B3 ZnO, T = 300 K
functional: r2SCAN
frequency ω at which the normalized cumulative κ_L reaches 50%: 76 1/cm
frequency ω at which the normalized cumulative κ_L reaches 90%: 153 1/cm

BaMg2(AsO4)2 [R-3], T = 300 K
functional: r2SCAN
median group velocity v_g of the heat carriers in the most thermally resistive direction: 1.5 km s⁻¹
median heat-carrier lifetime in the least thermally conductive direction: 8.9 ps

Tm2Cu(SO4)2(TeO3)2 [P-1], T = 600 K
functional: r2SCAN
3rd-order/2nd-order force ratio in percent for thermal displacements with classical statistics: 19
percentage contribution of four-phonon processes to the scattering of heat-carrying phonons: 24
percentage of κ_lat carried by phonon coherences: 36

CsClO4 [Pnma], holes
functional: HSE06 with spin–orbit coupling
remark: The holes are so heavy that they may hop rather than move in bands, which the calculation assumes
maximum S²σ/τ at 300 K: 3.9 ×10¹⁰ W/(m K² s)
maximum S²σ/τ at 600 K: 3.6 ×10¹⁰ W/(m K² s)
maximum S²σ/τ at 900 K: 3.1 ×10¹⁰ W/(m K² s)

CaAl12Si4O27 [P-3]
functional: r2SCAN
one-dimensional r.m.s. amplitude of vibration of calcium atoms at 0 K: 0.056 Å
one-dimensional r.m.s. amplitude of vibration of aluminum atoms at 0 K: 0.041 Å
one-dimensional r.m.s. amplitude of vibration of silicon atoms at 0 K: 0.038 Å
one-dimensional r.m.s. amplitude of vibration of oxygen atoms at 0 K: 0.048 Å

BaIr4S8 [C2/m]
functional: r2SCAN with spin–orbit coupling
remark: The undoped crystal's own electrons and holes change the coefficient by 10 μV/K or more up to 10¹⁹ per cm³ at 900 K, and the second set's often at heavier doping and lower temperature too. Those values hang on the gap, and on giving electrons and holes the same relaxation time. r2SCAN usually makes a gap too narrow. HSE06 gives these bands a gap of 1.61 eV
undoped Seebeck coefficient at 600 K in the density-of-states scattering model: -305 μV K⁻¹
undoped Seebeck coefficient at 900 K in the density-of-states scattering model: -189 μV K⁻¹

Y2Be2SiO7 [P-421m]
functional: r2SCAN
rms displacement of O along c at 298 K: 0.068 Å
r.m.s. amplitude of thermal vibration of O transverse to the c-axis at T = 298 K: 0.073 Å

cryolite-type Na3CrF6
functional: r2SCAN+U
one-dimensional r.m.s. amplitude of vibration of sodium atoms at 298 K: 0.126 Å
one-dimensional r.m.s. amplitude of vibration of chromium atoms at 298 K: 0.083 Å
one-dimensional r.m.s. amplitude of vibration of fluorine atoms at 298 K: 0.127 Å

BaTiN2 [P4/nmm]
functional: r2SCAN
ε_∞: 7.63
vibrational part of the static dielectric constant: 23.5
real part of the refractive index: 2.76
optical birefringence: 0.257
below-bandgap Fresnel reflectance: 0.219
optical polarizability: 10.5 Å³ per formula unit

CsZn2(BO3)Cl2 [R32]
functional: r2SCAN
shortest B–O bond length: 1.38 Å
shortest Zn–O bond length: 1.95 Å
shortest Zn–Cl bond length: 2.26 Å
shortest Cs–Cl bond length: 3.44 Å

AuCrS2 [R-3m]
functional: PBEsol+U
maximum polar-mode LO frequency ω_LO: 435 1/cm

wurtzite CuI, p-type carriers
functional: r2SCAN with spin–orbit coupling
Seebeck coefficient at 900 K and a carrier concentration of 1e+18 cm⁻³: 668 μV K⁻¹
Seebeck coefficient at 900 K and a carrier concentration of 1e+19 cm⁻³: 470 μV K⁻¹
Seebeck coefficient at 900 K and a carrier concentration of 1e+20 cm⁻³: 278 μV K⁻¹
Seebeck coefficient at 900 K and a carrier concentration of 1e+21 cm⁻³: 120 μV K⁻¹